Computed values

Compound  Case  Theory  Remark  Result
clean Ru(10-10)  reaction MoO2Cl2 → MoOCl2* + O* at a full inhibitor layer of aniline (bound by aniline → C6H6N* + ½ H2; 3.3 per nm²), in-plane cell area 0.92 nm², pressure of the gas 10 Pa  transition-state theory on rev-vdW-DF2//r2SCAN+rVV10  not checked against measurements; an unconfirmed saddle; its electronic state is in doubt; r2SCAN+rVV10's magnetism here may be an artefact; the inhibitors move aside, over an unknown barrier; with estimated vibrations  log10 of the backward rate constant (s⁻¹) at 400 °C 12.6; log10(r_fwd / s⁻¹) per site at 400 °C, reverse reaction neglected 4.2
amorphous-like RuO2 layer on Ru(0001) with 3.8 surface OH per nm² (modelling Ru's native oxide)  reaction O-[C4H12NSi]* + Ru(EtCp)2 → O-Ru(EtCp)* + [C4H12NSi]EtCp (Ru(EtCp)2 = bis(ethylcyclopentadienyl)ruthenium) at a full inhibitor layer of bis(dimethylamino)dimethylsilane (bound by SiMe2(NMe2)2 + H* → SiC4H12N* + C2H7N; 1.9 per nm²), 1.57 nm² surface unit cell  optB88-vdW//r2SCAN+rVV10  not checked against measurements; from a constrained structure, not a true saddle; its electronic state is in doubt; one patch of a glass that a learned potential made  E_TS relative to the separated reactants 4.35 eV; activation barrier from the adsorbed state 5.35 eV
clean Cu(111)  dicarbonyl(cyclopentadienyl)cobalt adsorbed on a full inhibitor layer of acetic acid (bound by AcOH → C2H3O2* + ½ H2; 6.7 per nm²), 1.48 nm² surface unit cell  r2SCAN+rVV10  not checked against measurements  non-dissociative adsorption energy (negative if bound) -0.45 eV
tungsten (110) surface with an ordered (2×1) oxygen adlayer in three-fold hollows at half-monolayer coverage  reaction RuCp2 → C10H9Ru* + H* (by C-H scission, with the H going to the surface's O; RuCp2 = bis(cyclopentadienyl)ruthenium), 1.13 nm² surface unit cell  RPBE//r2SCAN+rVV10  r2SCAN+rVV10 missed its lab check on barriers  activation barrier from the adsorbed state 1.09 eV; E_TS relative to the separated reactants 1.44 eV
a-Si3N4 with 4.3 NH2/nm² and 4.3 NH/nm²  reaction N-H* + Ru(tmm)(CO)3 → N-Ru(CO)3(tmm·H)* (Ru(tmm)(CO)3 = tricarbonyl(trimethylenemethane)ruthenium) at a full inhibitor layer of pinacolborane (bound by HBpin + H* → BC6H12O2* + H2; 1.7 per nm²), less one molecule per cell,, in-plane cell area 1.16 nm², pressure of the gas 10 Pa  transition-state theory on r2SCAN+rVV10  not checked against measurements; its edge-sharing tetrahedra may be unusually reactive; one patch of a glass that a learned potential made; the product can fall back, so it assumes a further step that takes 1 s; the slab has a lower form; with estimated vibrations  log10(r_net / s⁻¹) per site at 150 °C, competing reactions neglected -11.5; log10(r_net / s⁻¹) per site at 250 °C, competing reactions neglected -11.9; log10(r_net / s⁻¹) per site at 350 °C, competing reactions neglected -12.1
amorphous MoO3 with 4.1 × 10¹⁴ OH/cm² (model of Mo native oxide)  reaction C6H6N* + H2 → aniline + H* at a full inhibitor layer of aniline (bound by aniline + OH* → C6H6N* + H2O; 2.7 per nm²), 1.46 nm² surface unit cell  rev-vdW-DF2//r2SCAN+rVV10  r2SCAN+rVV10 missed its lab check on layers' densities and losses; one patch of a glass that a learned potential made  final-state energy with products adsorbed, relative to reactants at infinite separation 0.44 eV
GaN(0001) with every outermost Ga atom capped, 75% by OH and 25% by H2O  reaction O-H* + MoCl5 → O-MoCl4* + HCl, 1.05 nm² surface unit cell  optB88-vdW//r2SCAN+rVV10  not checked against measurements; other bonds change too; the polar slab has an unscreened field; the slab has a lower form  final-state energy with products adsorbed, relative to reactants at infinite separation -1.13 eV; net reaction energy with reactants and products at infinite separation -0.82 eV; desorption energy of the gaseous by-product 0.30 eV
clean Pt(111)  reaction Ru(dmpd)2 → C14H21Ru* + H* (by C-H scission; Ru(dmpd)2 = bis(2,4-dimethylpentadienyl)ruthenium), in-plane cell area 1.07 nm², pressure of the gas 10 Pa  transition-state theory on rev-vdW-DF2//r2SCAN+rVV10  this method missed its lab check on sticking probabilities; a higher saddle may lie on the way; its electronic state is in doubt; the adsorbed molecule has a nearly broken bond  k_B T² d ln k/dT for the reaction from the adsorbed state at 250 °C 1.05 eV; decadic logarithm of the rate coefficient in s⁻¹ for reaction out of the adsorbed state at 250 °C 3.7
Si(100)-(2×1), with one OH and one H on each dimer, and every OH on the same side of the row  reaction Si-H* + MoCl5 → Si-Cl* + MoHCl4, 1.18 nm² cell  HSE06-D3(BJ)//r2SCAN+rVV10  r2SCAN+rVV10 missed its lab check on barriers; a lower path may exist; a lower, reacted state exists; includes a surface proton's move  activation barrier from the adsorbed state 1.27 eV
amorphous SiO2 with 4.1 OH per nm²  MoCl5 adsorbed on a full inhibitor layer of octylphosphonic acid (bound by OctPO3H2 + OH* → PC8H18O3* + H2O; 4.1 per nm²), 1.45 nm² cell  transition-state theory on optB88-vdW//r2SCAN+rVV10  not checked against measurements; one patch of a glass that a learned potential made; the slab has a lower form; with estimated vibrations  lg(k_des/s⁻¹), molecular desorption, T = 250 °C 10.8; lg(k_des/s⁻¹), molecular desorption, T = 400 °C 12.1; lg(k_des/s⁻¹), molecular desorption, T = 550 °C 12.9
amorphous Al2O3 with 7.2 OH per nm², carrying the product of O-H* + Ru(acac)2(CO)2 → O-Ru(acac)(CO)2* + Hacac  reaction Ru(acac)(CO)2* + H2 → RuH(CO)2* + Hacac, in-plane cell area 2.22 nm², pressure of the gas 10 Pa  transition-state theory on rev-vdW-DF2//r2SCAN+rVV10  not checked against measurements; one patch of a glass that a learned potential made; the slab has a lower form  log10(r_net / s⁻¹) per site at 150 °C, competing reactions neglected -1.3; log10(r_net / s⁻¹) per site at 250 °C, competing reactions neglected -0.6; log10(r_net / s⁻¹) per site at 350 °C, competing reactions neglected -0.1; log10(r_net / s⁻¹) per site at 450 °C, competing reactions neglected 0.2
clean Co(0001)  reaction MoCl5 → MoCl4* + Cl* at a full inhibitor layer of butanethiol (bound by BuSH → C4H9S* + ½ H2; 6.1 per nm²), in-plane cell area 1.47 nm², pressure of the gas 10 Pa  transition-state theory on optB88-vdW//r2SCAN+rVV10  not checked against measurements; a surface atom is drawn up, over an unknown barrier; from a constrained structure, not a true saddle; the adsorbed precursor is ionized, so this holds only at about one per cell; the final products' energy is unknown; with estimated vibrations  log10(r_net / s⁻¹) per site at 250 °C, competing reactions neglected -21.1; log10(r_net / s⁻¹) per site at 400 °C, competing reactions neglected -16.6; log10(r_net / s⁻¹) per site at 550 °C, competing reactions neglected -13.7